DFT results

1. diamond cubic Si (space group Fd-3m), vacancy of Si next to interstitial F, charge 0, spin 1/2, about Cs symmetry, nucleus: Si with 4 Si at 2.36 Å, 5.85 Å from the atom with the most spin, mean of 2 alike: DD-PBE0 on HSE06 geometries net unpaired spin inside the atomic Voronoi polyhedron 0.018 electrons